Simulation summary

With PBE, we obtain for bismuth monotelluride (BiTe) [No. 225] (+1% biaxial strain in the (110) plane) a density of states within about 0.2 eV of the Fermi level of 0.838 states/eV per atom, an energy relative to the unstrained cell of 0.532 meV/atom and a mean in-plane stress, positive in tension of 0.371 GPa.
Calculations on NbHfCN [No. 160] with r2SCAN yield a density of states within about 0.2 eV of the Fermi level of 0.316 states/eV per atom and a mean Fermi velocity of 6.939 10⁵ m/s.
With revPBE, we obtain for α-titanium monoxide [No. 12] a density of states within about 0.2 eV of the Fermi level of 0.386 states/eV per atom.
With PBEsol, we obtain for platinum dialuminide (PtAl2) [No. 123] a density of states within about 0.2 eV of the Fermi level of 0.426 states/eV per atom and a mean Fermi velocity of 8.036 10⁵ m/s.
Calculations on Pt2Al3 [P-3m1] (at 12 GPa) with r2SCAN yield a density of states within about 0.2 eV of the Fermi level of 0.156 states/eV per atom and a melting point of 1864 K. As measured, Pt2Al3 (P-3m1) at ambient pressure has a melting point of 1527 °C, or 1800 K.
With PBE, we obtain for WNbCN [No. 25] a density of states within about 0.2 eV of the Fermi level of 0.122 states/eV per atom.
Calculations on MoNbS4 (molybdenum niobium sulfide) [No. 187] (-1.2% biaxial strain in the (0001) plane) with RPBE yield a density of states within about 0.2 eV of the Fermi level of 0.416 states/eV per atom.
With PBEsol, we obtain for tellurium (Te) [No. 221] (-1% uniaxial strain along [110]) a density of states within about 0.2 eV of the Fermi level of 0.571 states/eV per atom, a mean Fermi velocity of 15.52 10⁵ m/s, an energy relative to the unstrained cell of 0.031 meV/atom and a uniaxial stress, positive in tension of -0.134 GPa.
With LDA, we obtain for CoPd2Ni3 intermetallic [No. 38] a density of states within about 0.2 eV of the Fermi level of 1.445 states/eV per atom, a spin polarisation near the Fermi level of -75.02 % and a largest spin moment on one atom of 1.888 μB.
Calculations on Li2OsFeN6 (lithium osmium iron nitride) [No. 148] (at 4 GPa) with LDA yield a density of states within about 0.2 eV of the Fermi level of 0.667 states/eV per atom and a largest spin moment on one atom of 0.001 μB.
Calculations on ReWSSe3 [No. 156] with r2SCAN+rVV10 yield a density of states within about 0.2 eV of the Fermi level of 0.395 states/eV per atom, a spin polarisation near the Fermi level of 70.49 % and a largest spin moment on one atom of 0.842 μB.
With WC, we obtain for NaPb3 [P4/mmm] (remark: doubtful) a density of states within about 0.2 eV of the Fermi level of 0.521 states/eV per atom and a mean Fermi velocity of 5.325 10⁵ m/s.
With r2SCAN, we obtain for CdMnO2 (cadmium manganese oxide) [No. 166] (+1.2% biaxial strain in the (0001) plane) (remark: doubtful) a density of states within about 0.2 eV of the Fermi level of 0.065 states/eV per atom and a spin polarisation near the Fermi level of 87.72 %.
With LDA+SOC, we obtain for Sr3Hg [Fm-3m] a density of states within about 0.2 eV of the Fermi level of 0.971 states/eV per atom and a mean Fermi velocity of 2.717 10⁵ m/s.
With PBE, we obtain for Mg2PdZn [P4/mmm] (-3% uniaxial strain along [110]) a density of states within about 0.2 eV of the Fermi level of 0.315 states/eV per atom and a uniaxial stress, positive in tension of -3.263 GPa.
With LDA, we obtain for ZrTaC2 (zirconium tantalum carbide) [No. 166] (+4.5% shear strain between [1-100] and [0001]) a density of states within about 0.2 eV of the Fermi level of 0.281 states/eV per atom, a mean Fermi velocity of 7.114 10⁵ m/s, an energy relative to the unstrained cell of 18.50 meV/atom and a shear stress of 11.26 GPa.
Calculations on MnFePdNi5 intermetallic [No. 71] (-1.2% biaxial strain in the (010) plane) with PBEsol yield a density of states within about 0.2 eV of the Fermi level of 0.764 states/eV per atom, a spin polarisation near the Fermi level of -32.81 %, a largest spin moment on one atom of 3.144 μB, an energy relative to the unstrained cell of 4.124 meV/atom and a mean in-plane stress, positive in tension of -4.911 GPa.
With vdW-DF-cx, we obtain for Ba2TiTaO6 (barium titanium tantalum oxide) [No. 123] (-2.25% biaxial strain in the (001) plane) a density of states within about 0.2 eV of the Fermi level of 0.204 states/eV per atom, an energy relative to the unstrained cell of 17.89 meV/atom and a mean in-plane stress, positive in tension of -10.13 GPa.
With r2SCAN, we obtain for SnSbBr [No. 156] (remark: doubtful) a density of states within about 0.2 eV of the Fermi level of 0.173 states/eV per atom.
Calculations on Mo2N [I41/amd] (+2.4% biaxial strain in the (001) plane, other dimensions held) with LDA yield a density of states within about 0.2 eV of the Fermi level of 0.708 states/eV per atom.
With PBEsol, we obtain for CoFe intermetallic [No. 67] a density of states within about 0.2 eV of the Fermi level of 1.074 states/eV per atom, a mean Fermi velocity of 2.740 10⁵ m/s, a spin polarisation near the Fermi level of -63.08 % and a largest spin moment on one atom of 2.545 μB. In experiments on Fe0.5Co0.5 (B2, Pm-3m), the ordered moment is 3 μB (for Fe, ordered alloy, approximate value, polarised neutron diffraction).
With PBEsol, we obtain for CaLi5 intermetallic [No. 191] a density of states within about 0.2 eV of the Fermi level of 0.600 states/eV per atom.
Calculations on Pb2HgSn2Te5 (lead mercury tin telluride) [No. 99] (at 4 GPa) with LDA+SOC yield a density of states within about 0.2 eV of the Fermi level of 0.337 states/eV per atom.
With LDA, we obtain for fluorite-type nickel disilicide a density of states within about 0.2 eV of the Fermi level of 0.291 states/eV per atom and a mean Fermi velocity of 6.616 10⁵ m/s.
Calculations on ZrCd2 intermetallic [No. 227] with PBE yield a density of states within about 0.2 eV of the Fermi level of 1.382 states/eV per atom.
Calculations on Ga2Al2N3Sb [Pm] with PBEsol yield a density of states within about 0.2 eV of the Fermi level of 0.239 states/eV per atom.
With SCAN, we obtain for MoMnP2 (molybdenum manganese phosphide) [No. 164] a density of states within about 0.2 eV of the Fermi level of 0.444 states/eV per atom, a mean Fermi velocity of 4.295 10⁵ m/s, a spin polarisation near the Fermi level of -1.62 % and a largest spin moment on one atom of 2.339 μB.
With RPBE, we obtain for SrCaIrO4 (strontium calcium iridium oxide) [No. 107] a density of states within about 0.2 eV of the Fermi level of 0.503 states/eV per atom, a spin polarisation near the Fermi level of -13.32 % and a largest spin moment on one atom of 0.207 μB.
With optB86b-vdW, we obtain for Ge5C [No. 156] a density of states within about 0.2 eV of the Fermi level of 0.084 states/eV per atom.
With PBEsol, we obtain for Ga2NAs [No. 156] a density of states within about 0.2 eV of the Fermi level of 0.137 states/eV per atom.
With PBE, we obtain for Pd2InAl3 intermetallic [No. 42] a density of states within about 0.2 eV of the Fermi level of 0.403 states/eV per atom.
Calculations on Sn [R-3] with PBE yield a density of states within about 0.2 eV of the Fermi level of 0.218 states/eV per atom and an energy relative to the diamond structure of 75.79 meV/atom.